Simulation summary

[DFT-PBEsol] elemental ruthenium in P6_3/mmc, magnesium solute on a ruthenium site at an edge ⟨a⟩ dislocation on the basal plane, Burgers vector 1/3⟨11-20⟩, line along ⟨1-100⟩, glide plane (0001), one defect per 9.3 Å of line (remark: the same calculation in r2SCAN missed its lab check in other metals): binding energy to the dislocation (positive = attractive) = 1.70 eV
[HSE06 on r2SCAN geometries] Si in Fd-3m, interstitial Si at the Lomer edge dislocation, Burgers vector 1/2⟨110⟩, line along ⟨110⟩, glide plane (001), core structure: 5/7 ring, one defect per 15.4 Å of line (remark: the same calculation in r2SCAN missed its lab check; the crystal between the cell's cores is strongly sheared): dislocation binding energy for a Fermi level 0.23 eV above the valence band maximum, positive if attractive = 1.31 eV, dislocation binding energy for a Fermi level 0.93 eV above the valence band maximum, positive if attractive = 2.57 eV
[DFT-PBEsol] iridium in Fm-3m, sulfur replacing iridium at the 60-degree (1/2)⟨110⟩ dislocation, Burgers vector 1/2⟨110⟩, line along ⟨110⟩, glide plane (111), one defect per 8.1 Å of line (remark: the same calculation in r2SCAN missed its lab check in other metals): binding energy to the dislocation (positive = attractive) = 1.28 eV
[HSE06 on r2SCAN geometries] SiC in F-43m, interstitial H at the C core of the Lomer edge dislocation, Burgers vector 1/2⟨110⟩, line along ⟨110⟩, glide plane (001), core structure: 5/7 ring, one defect per 12.3 Å of line (remark: the same calculation in r2SCAN missed its lab check in Si; the crystal between the cell's cores is strongly sheared): defect–dislocation interaction energy at defect charge q = +1, with attraction counted as positive = 1.26 eV, defect–dislocation interaction energy at defect charge q = -1, with attraction counted as positive = 1.08 eV
[HSE06 on r2SCAN geometries] gallium mononitride in P6_3mc, interstitial Li atom at an edge-type threading dislocation (a-type), Burgers vector 1/3⟨11-20⟩, line along [0001], glide plane (1-100), core structure: 5/7 ring, one defect per 10.4 Å of line (remark: the same calculation in r2SCAN missed its lab check in Si): dislocation binding energy for a Fermi level 1.6 eV above the valence band maximum, positive if attractive = 1.79 eV, dislocation binding energy for a Fermi level 2.8 eV above the valence band maximum, positive if attractive = 3.33 eV
[DFT-r2SCAN] gallium monoarsenide in F-43m, substitutional Cr on the Ga site at the Ga-core 90° Shockley partial, Burgers vector 1/6⟨112⟩, line along ⟨110⟩, glide plane (111), core structure: glide set, with the double-period reconstruction, one defect per 16.0 Å of line (remark: this method missed its lab check in Si; includes the potential of a charged line, which depends on the cell): dislocation binding energy for a Fermi level 0.21 eV above the valence band maximum, positive if attractive = 0.78 eV, dislocation binding energy for a Fermi level 0.82 eV above the valence band maximum, positive if attractive = 0.47 eV
[r2SCAN on PBEsol geometries] Ta in Im-3m, Cu on Ta's site at the 1/2⟨111⟩ screw dislocation, Burgers vector 1/2⟨111⟩, line along ⟨111⟩, one defect per 8.5 Å of line (remark: this method missed its lab check): binding energy to the dislocation (positive = attractive) = 0.27 eV
[RPBE on PBEsol geometries] elemental rhodium in Fm-3m, substitutional Ag on the Rh site at the 1/2⟨110⟩ edge dislocation, Burgers vector 1/2⟨110⟩, line along ⟨112⟩, glide plane (111), one defect per 9.3 Å of line (remark: the same calculation in r2SCAN missed its lab check in other metals): binding energy to the dislocation (positive = attractive) = 0.52 eV
[r2SCAN on PBEsol geometries] wolfram in Im-3m, mixed 1/2⟨111⟩ dislocation (character angle 71°) with an O interstitial, Burgers vector 1/2⟨111⟩, line along ⟨111⟩, glide plane (110), one defect per 8.2 Å of line (remark: this method missed its lab check): binding energy to the dislocation (positive = attractive) = 2.86 eV
[r2SCAN on PBEsol geometries] molybdenum in Im-3m, Mo-site Si impurity at the mixed dislocation (b = 1/2⟨111⟩, character angle 71°), Burgers vector 1/2⟨111⟩, line along ⟨111⟩, glide plane (110), one defect per 8.1 Å of line (remark: this method missed its lab check in other metals): binding energy to the dislocation (positive = attractive) = 1.11 eV
[HSE06 on r2SCAN geometries] carbon in Fd-3m, B_C at a Lomer edge dislocation, Burgers vector 1/2⟨110⟩, line along ⟨110⟩, glide plane (001), core structure: 5/7 ring, one defect per 10.1 Å of line (remark: the same calculation in r2SCAN missed its lab check in Si; the crystal between the cell's cores is strongly sheared): dislocation binding energy for a Fermi level 0.03 eV above the valence band maximum, positive if attractive = 1.63 eV, dislocation binding energy for a Fermi level 4.49 eV above the valence band maximum, positive if attractive = 1.63 eV
[DFT-r2SCAN] indium monophosphide in F-43m, In substituting for P at the P-core 60° perfect dislocation, Burgers vector 1/2⟨110⟩, line along ⟨110⟩, glide plane (111), core structure: glide set, with a 5/7 ring and a single period, one defect per 16.7 Å of line (remark: this method missed its lab check in Si; includes the potential of a charged line, which depends on the cell): Eb to the dislocation, attraction positive, EF − E_VBM = 63% of Eg, q = +2 at the core and 0 in the bulk = 2.65 eV, defect–dislocation interaction energy at defect charge q = +2, with attraction counted as positive = 3.47 eV, defect–dislocation interaction energy at defect charge q = +1, with attraction counted as positive = 2.78 eV